DFT results

Calculations on BaSrAuAs in F-43m with r2SCAN+rVV10 yield a hydrostatic pressure coefficient of the energy gap of -12.7 meV/GPa, a calculated band gap volume deformation potential of 0.57 eV, a calculated dE_g^dir/d ln V of 0.62 eV and a K of 45.0 GPa.
Calculations on CaGd2Cu2Al7 in R-3m with DFT-r2SCAN yield a Drude plasma frequency of 3.56 eV, a Fermi velocity vF (rms) of 5.09 ×10⁵ m/s, a ρ0 × λ of 21.1 ×10⁻¹⁶ Ω m², a lowest plasma frequency ωp of 2.31 eV, a maximum Drude plasma frequency of 4.04 eV and a ρλ product along the best axis of 16.5 ×10⁻¹⁶ Ω m².
Calculations on HfPd6Sn in P4/mmm with DFT-r2SCAN yield a Drude plasma frequency of 3.24 eV, a Fermi velocity vF (rms) of 5.83 ×10⁵ m/s, a ρ0 × λ of 28.3 ×10⁻¹⁶ Ω m², a lowest plasma frequency ωp of 3.03 eV, a maximum Drude plasma frequency of 3.34 eV and a ρλ product along the best axis of 26.5 ×10⁻¹⁶ Ω m².
Calculations on C7H13ClOPdS in P-1 with r2SCAN+rVV10 yield a mean Bader atomic volume of palladium of 18.9 Å³, a mean Bader atomic volume of hydrogen of 6.2 Å³, a mean Bader atomic volume of carbon of 8.8 Å³, a mean Bader atomic volume of oxygen of 17.5 Å³, a mean Bader atomic volume of sulfur of 19.4 Å³ and a mean Bader atomic volume of chlorine of 26.4 Å³.
With DFT-r2SCAN, we obtain for LaRhCuGaSn in P4/nmm a density of states at the Fermi level with spin-orbit coupling of 0.45 per eV per atom.
With r2SCAN shifted to the HSE06 gap, we obtain for Ra2LaBiO6 in R-3 a direct absorption onset at α = 1 μm⁻¹ of 4.06 eV, a calculated offset of the absorption onset above the band gap of 0.45 eV, a direct absorption onset at α = 10 μm⁻¹ of 4.32 eV, a direct absorption coefficient at 589 nm of 0.00 per μm and an ideal PCE at 0.5 μm absorber thickness (direct transitions only) of 0.1 %.
With r2SCAN + SOC, we obtain for C10H8ClN in Pca21 a valence-band spin splitting of 0.00 meV and a spin-orbit-induced spin splitting in the conduction band of 0.00 meV.
With DFT-r2SCAN, we obtain for NbCoNi4 in F-43m an ε″ (interband, 0.5 eV) of 129, an ε″ (interband, 0.75 eV) of 110, an ε″ (interband, 1 eV) of 67, an ε″ (interband, 1.25 eV) of 42, an ε″ (interband, 1.5 eV) of 43 and an ε″ (interband, 2 eV) of 25.
Calculations on RhPd4Cu5 in P4/mmm with DFT-r2SCAN yield a formation energy per atom of -0.07 eV per atom.
With DFT-r2SCAN, we obtain for TiMn2Co in F-43m a 3d-projected local density of states at the Fermi level per eV per titanium atom of 0.56, a 3d-projected local density of states at the Fermi level per eV per manganese atom of 0.40 and a 3d-projected local density of states at the Fermi level per eV per cobalt atom of 0.22.
Calculations on AgHI in C2/m with DFT-HSE06 yield a calculated band gap of 3.25 eV.
With DFT-r2SCAN, we obtain for Pd15AgSn4 in P4/mmm a density of states at the Fermi level with spin-orbit coupling of 0.59 per eV per atom.
Calculations on Zr2AlSn in P2_1/m with DFT-r2SCAN yield an elastic shear modulus of 55.1 GPa, an elastic modulus of 142 GPa, a transverse contraction ratio of 0.28, a theoretical density of 6.36 g/cm³, a K of 108 GPa and a universal anisotropy factor AU of 1.6.
With DFT-r2SCAN, we obtain for TiTaN2 in P4/mmm an elastic constant C11 of 541 GPa, an elastic constant C12 of 296 GPa, an elastic constant C13 of 137 GPa, an elastic constant C33 of 726 GPa, an elastic constant C44 of 129 GPa and an elastic constant C66 of 277 GPa.
Calculations on C4H8N2OS in P21/c with r2SCAN+rVV10 yield an elastic constant C44 of 4.0 GPa, an elastic constant C55 of 6.2 GPa, an elastic constant C66 of 11.6 GPa, an elastic constant C15 of -0.1 GPa, an elastic constant C25 of 3.2 GPa and an elastic constant C35 of -4.7 GPa.
Calculations on AgFe3(SO4)2(OH)6 in R-3m with r2SCAN+U yield a number of electrons in occupied 4d states per Ag atom of 10, a centre of gravity of the occupied Ag 4d states with respect to the top of the valence band of -0.68 eV, a number of electrons in occupied 3d states per Fe atom of 5.6, a centre of gravity of the occupied Fe 3d states with respect to the top of the valence band of -6.12 eV, a number of electrons in occupied 1s states per H atom of 0.3 and a centre of gravity of the occupied H 1s states with respect to the top of the valence band of -6.32 eV.